1. SnO (Pmn2₁), neutral vacant Sn site, biaxially strained by +2.4% in the (010) plane, supercell of 32 atoms, tin-rich: LDA (remark: doubtful: it includes the strain energy of another functional's geometry) formation energy 3.53 eV
2. InGaSe₂ (P6₃mc), neutral antisite Ga on the In sublattice, pure-element reservoirs, 32-atom supercell: LDA (remark: doubtful: it includes the strain energy of another functional's geometry) formation energy -0.12 eV